Calculations on aluminum substituting for silicon (site 3 of 4) in ordered Sn0.5Ge0.5Si2N4 [Pm] (1 in 8) with PBEsol yield a lattice constant a of 7.926 Å, a lattice constant b of 3.033 Å, a lattice constant c of 7.971 Å, a mean distance from the doped site to its 4 nearest neighbours of 1.831 Å and a change in volume per atom of 1.868 %. Calculations on a neutral sulfur vacancy (site 1 of 6) in HfSnPtS6 [P3m1] (36-atom cell) with HSE06+D3(BJ) yield a calculated widest gap near the Fermi level of 0.797 eV and a calculated gap between filled and empty levels of 0.797 eV. With r2SCAN, we obtain for silver substituting for gold in YNiAu [P21/c] (1 in 8) a substitution energy of 0.88 eV. Calculations on tellurium substituting for phosphorus in a sheet of LiAlP2S6 (1 in 8) with PBEsol yield an ionization energy of 5.56 eV. With r2SCAN, we obtain for Sb substituting for P in Ga3NP2 [Imm2] (1 in 10) a lattice constant a of 3.666 Å, a lattice constant b of 11.05 Å, a lattice constant c of 5.133 Å, a mean distance from the doped site to its 4 nearest neighbours of 2.532 Å and a change in volume per atom of 2.594 %. With rev-vdW-DF2, we obtain for Mg2Ir3Sb [P-3m1] a calculated band gap of 0.00 eV. Calculations on the (010) surface plane of BaCaZn [C2/m] (6.7 Å film) with PET-OMAD-S (machine-learned potential) yield a surface energy of 0.39 J/m2. With PBE0@PBE, we obtain for the (010) surface of HfZrO4 [Pc] (15.1 Å film) an electron affinity of 2.56 eV.